Simulation summary

PdRuSi2 (space group P4mm) | MACE-MPA-0 (machine-learned potential) | formation energy from the elements: -0.46 eV per atom